{"compound": "TiPdBi₄PbBaSi₁₂O₃₆", "space_group": "P312, No. 149", "method": "r2SCAN meta-GGA", "ΔH_f [eV/atom]": -2.56}
{"compound": "cubic TiSrO₃", "space_group": "Pm3̄m, No. 221", "method": "r2SCAN meta-GGA", "E_hull (compound itself excluded from the hull) [meV atom⁻¹]": -46}
{"compound": "MoTa₂As", "space_group": "P4/nmm, No. 129", "method": "r2SCAN+rVV10", "ΔH_f [eV/atom]": -0.34}
{"compound": "Sn₃Ba₄O₁₀", "space_group": "C2/c, No. 15", "method": "r2SCAN meta-GGA", "ΔH_f [eV/atom]": -2.30}
{"compound": "NiSc2S3", "space_group": "C2/c", "method": "r2SCAN meta-GGA", "ΔH_f [eV/atom]": -1.65}
{"compound": "In₃AsTe₃", "space_group": "I4̄3m, No. 217", "method": "r2SCAN+rVV10", "bulk modulus B_0 [GPa]": 34}
{"compound": "BaAu2SnS4", "space_group": "C2221", "method": "an optimally tuned hybrid with spin-orbit coupling", "computed band-gap energy [eV]": 1.91}
{"compound": "Be₄ZnSe₅", "space_group": "I4̄, No. 82", "method": "r2SCAN+rVV10", "shear modulus of elasticity [GPa]": 50, "E-modulus [GPa]": 124}
{"compound": "Ba₈As₂Se₅", "space_group": "I4/mmm, No. 139", "method": "r2SCAN+rVV10", "bulk modulus B_0 [GPa]": 33}
{"compound": "BaMg2Bi2", "space_group": "I4/mmm", "method": "r2SCAN+rVV10", "shear modulus of elasticity [GPa]": 17, "E-modulus [GPa]": 45}
{"compound": "In₉Cd₅Ni₂₁Sb₇", "space_group": "P6̄, No. 174", "method": "r2SCAN meta-GGA", "ΔH_f [eV/atom]": -0.18}
{"compound": "Sc3Ge2N4", "space_group": "P-3m1", "method": "r2SCAN meta-GGA", "V/N [Å^3/atom]": 13.2}
{"compound": "Mn3VS4", "space_group": "R-3m", "system": "neutral V vacancy", "method": "r2SCAN+rVV10", "M_tot(with vacancy) − M_tot(pristine) [μB]": 2.97}
{"compound": "TlCsTe", "space_group": "Pnma, No. 62", "system": "(013) face", "method": "r2SCAN meta-GGA", "surface formation energy [J/m²]": 0.18}
{"compound": "Zr₃GaC₂Bi", "space_group": "P3m1, No. 156", "method": "r2SCAN meta-GGA", "ΔH_f [eV/atom]": -0.72}
{"compound": "RbZr2S4", "space_group": "P21/m", "system": "(201) surface", "method": "r2SCAN meta-GGA", "workfunction [eV]": 3.53}
{"compound": "TlCaSn2N2", "space_group": "P-3m1", "method": "r2SCAN+rVV10", "V/N [Å^3/atom]": 18.9}
{"compound": "Mg2Ni3Pt", "space_group": "P63/mmc", "system": "(10-12) surface", "method": "r2SCAN meta-GGA", "surface formation energy [J/m²]": 1.83}
{"compound": "Sc₂YO₄", "space_group": "Cmcm, No. 63", "method": "r2SCAN meta-GGA", "shear modulus of elasticity [GPa]": 102, "E-modulus [GPa]": 257}
{"compound": "NbRaO₃", "space_group": "Cmcm, No. 63", "method": "r2SCAN+rVV10", "crystallographic density D_x [g/cm³]": 8.48, "E_hull (compound itself excluded from the hull) [meV atom⁻¹]": 42, "cohesive energy per atom [eV/atom]": 6.45, "density of states at the Fermi level [per eV per atom]": 0.24}
{"compound": "VTi₂HfO₆", "space_group": "R3, No. 146", "method": "r2SCAN meta-GGA", "bulk modulus B_0 [GPa]": 195}
{"compound": "Ta₂Hf₅C₆O₂", "space_group": "P3̄m1, No. 164", "method": "DFT (PBEsol)", "crystallographic density D_x [g/cm³]": 12.03, "E_hull (compound itself excluded from the hull) [meV atom⁻¹]": 80, "density of states at the Fermi level [per eV per atom]": 0.17}
{"compound": "Ta₂NiO₆", "space_group": "P4₂/mnm, No. 136", "system": "(111) face", "method": "r2SCAN+U", "surface formation energy [J/m²]": 1.36}
{"compound": "luzonite-type In3GaAs4", "space_group": "P-43m", "method": "HSE06+D3", "V/N [Å^3/atom]": 25.9}
{"compound": "Cu₂CaO₄", "space_group": "Fmmm, No. 69", "method": "r2SCAN meta-GGA", "area-weighted mean surface energy from the Wulff construction [J/m²]": 0.54, "fraction of the Wulff shape covered by the predominant {hkl} family [%]": 83, "flatness of the equilibrium crystal shape": 1.63, "degree of elongation of the equilibrium particle shape": 2.4, "sphericity (Wulff construction)": 0.71, "5 nm particle formation energy [eV/atom]": -1.347}
{"compound": "NbTaBC", "space_group": "Cmcm, No. 63", "method": "DFT (PBEsol)", "V/N [Å^3/atom]": 11.2}
{"compound": "Ti₄Th₃Ac₅N₁₄", "space_group": "P4mm, No. 99", "method": "r2SCAN meta-GGA", "ΔH_f [eV/atom]": -1.73}
{"compound": "tetragonal As₂O₅", "method": "HSE06 hybrid DFT", "computed band-gap energy [eV]": 3.79}
{"compound": "In₁₁TlSi₁₂Se₃₆", "space_group": "P321, No. 150", "method": "HSE06+D3", "net magnetic moment μ [μB per atom]": 0.00}
{"compound": "Ho₃PON₄", "space_group": "I4/mcm, No. 140", "method": "r2SCAN meta-GGA", "crystallographic density D_x [g/cm³]": 9.50, "E_hull (compound itself excluded from the hull) [meV atom⁻¹]": -16}
{"compound": "RuCa₂Cl₆", "space_group": "C2/m, No. 12", "method": "r2SCAN meta-GGA", "ΔH_f [eV/atom]": -1.97}
{"compound": "FeLiAsO₃", "space_group": "P1, No. 1", "method": "r2SCAN+U", "V/N [Å^3/atom]": 12.9}